Simulation summary

A defect pair of fluorine at the oxygen position and lanthanum at the hafnium position in monoclinic HfO2 [P2_1/c] (charge +1, spin 1/2, on the O site with 3 Hf at a mean 2.08 Å, about C1 symmetry, nucleus: O with 1 O at 2.09 Å and 4 Hf at 2.21 to 2.46 Å, 2.09 Å from the atom with the most spin) was studied in HSE06, where its Fermi contact hyperfine coupling a_iso of ¹⁷O equals -73.8 MHz, its axial component of the ¹⁷O hyperfine tensor, (A∥ − A_iso)/2 equals -73.7 MHz, its ¹⁷O C_Q equals -7.13 MHz, its electric field gradient asymmetry parameter equals 0.04, its ∫(ρ↑ − ρ↓) dV over the atom's Voronoi cell equals 0.452 electrons and its s-orbital spin population in the atom's PAW sphere equals 0.012 electrons.
Within HSE06 ΔSCF on r²SCAN+rVV10 geometries, a C atom (in C8H11O2Si; bonded to H and 2 C; one of 5 alike) of the adsorbed product of the step O-H* + SiPh(OMe)3 → O-SiPh(OMe)2* + MeOH on silanol-terminated SiO2 (α-cristobalite, (101) face) with 4.9 single ≡Si–OH sites per nm² (adsorbate coverage of 0.61 per nm²) (remark: not checked against measurements; the product may have lower forms) is found to have a core-level C 1s binding-energy shift (relative to C bonded to H and 2 C in gaseous SiPh(OMe)3, a mean over 2 such atoms) of 0.29 eV.